Simulation summary

| Compound | Space group | System | Method | Result |
|---|---|---|---|---|
| Ga4Pd3IrY2 | P-4m2, tetragonal | - | DFT-HSE06 | density of states within about 0.4 eV of the Fermi energy 0.432 states/eV per atom |
| A15 IrTi3 | Pm-3n, cubic | Zr_{Ir} center, sublattice concentration 1/8 | DFT-r2SCAN | density of states within about 0.4 eV of the Fermi energy 1.265 states/eV per atom |
| Sr6IrPt | P-31c | - | DFT (LDA) | density of states within about 0.4 eV of the Fermi energy 0.536 states/eV per atom |
| ordered Hf2.5Zr0.5Cu5 | I4mm, tetragonal | - | BLYP | density of states within about 0.4 eV of the Fermi energy 0.586 states/eV per atom |
| Cu10ZrSc | Pmmm, orthorhombic | B_{i}⁰ center, 24 atoms per supercell | r2SCAN+SOC | density of states within about 0.4 eV of the Fermi energy 0.523 states/eV per atom |
| Ru2B3 | P63/mmc, hexagonal | Cl_{B} center (6-fold site), sublattice concentration 1/24 | DFT-PBEsol | density of states within about 0.4 eV of the Fermi energy 0.366 states/eV per atom |
| Ga8Ni4Ca | C2/m, monoclinic | - | N12 | density of states within about 0.4 eV of the Fermi energy 0.368 states/eV per atom |
| Ca3Co2O6 | R-3c | Pt substituting for Co (site 1 of 2), 1 in 8 | DFT-PBEsol | density of states within about 0.4 eV of the Fermi energy 0.339 states/eV per atom; near-E_F spin polarization -72.37 %; total spin magnetic moment of the cell 11 μ_B; largest single-site spin moment (m_max) 2.640 μ_B |